Computed values

r2SCAN+SOC run on Nb2Ru6B (space group Fm-3m, No. 225), Ta_Nb, sublattice concentration 1/8 finished: DOS within ~0.4 eV of E_F = 0.664 states/eV per atom
DFT-PBEsol run on Co4Pt5Ni (space group P4/mmm, No. 123) finished: DOS within ~0.4 eV of E_F = 1.200 states/eV per atom, spin polarization near E_F = -47.58 %, max. atomic spin moment m_s = 1.902 μ_B
DFT-PBEsol run on V3S4 (trivanadium tetrasulfide) (space group P63/m, No. 176) finished: DOS within ~0.4 eV of E_F = 0.569 states/eV per atom
DFT (LDA) run on Ba2Mg17 (space group R-3m, No. 166) finished: DOS within ~0.4 eV of E_F = 0.528 states/eV per atom
DFT (r2SCAN) run on TaRh7 (space group Fm-3m, No. 225), Fe_Rh (next to 12 Rh), sublattice concentration 1/28 finished: DOS within ~0.4 eV of E_F = 0.956 states/eV per atom, spin polarization near E_F = -3.31 %, max. atomic spin moment m_s = 3.347 μ_B
DFT (r2SCAN) run on Ca2AgPdZn (space group C2/c, No. 15) finished: DOS within ~0.4 eV of E_F = 0.476 states/eV per atom, formation energy referenced to the Immm phases of Ca2Pd2Zn and Ca2Ag2Zn = 9.513 meV per atom
rVV10 run on MoNbSe4 (space group Pmma, No. 51) finished: DOS within ~0.4 eV of E_F = 0.620 states/eV per atom, Voigt–Reuss–Hill shear modulus = 23.99 GPa, isotropic Young's modulus in the Voigt–Reuss–Hill (VRH) scheme = 61.46 GPa, maximum phonon frequency at Γ (simulation cell) = 301.1 1/cm, Hill-averaged Poisson ratio = 0.281
r2SCAN+SOC run on Zr2Cu2Zn (space group P4/mbm) finished: DOS within ~0.4 eV of E_F = 0.831 states/eV per atom
DFT (LDA) run on Ni2Ge (dinickel germanide) (space group P63/mmc, No. 194), Ta_Ge, dopant: Ta, 8.33% finished: DOS within ~0.4 eV of E_F = 0.569 states/eV per atom
DFT (r2SCAN) run on PdPt3Se8 (space group R-3, No. 148) finished: DOS within ~0.4 eV of E_F = 0.608 states/eV per atom, Voigt–Reuss–Hill shear modulus = 29.68 GPa, isotropic Young's modulus in the Voigt–Reuss–Hill (VRH) scheme = 81.79 GPa, maximum phonon frequency at Γ (simulation cell) = 201.9 1/cm, formation energy referenced to the Pbca phases of PdSe2 and PtSe2 = 7.124 meV per atom, Hill-averaged Poisson ratio = 0.378
mTASK run on MgTi2Sn (space group P4/mmm, No. 123), neutral Ti_Sn, 32 atoms per supercell finished: DOS within ~0.4 eV of E_F = 0.831 states/eV per atom
DFT-PBEsol run on Pd5Bi2 (space group P-1, No. 2) finished: DOS within ~0.4 eV of E_F = 0.498 states/eV per atom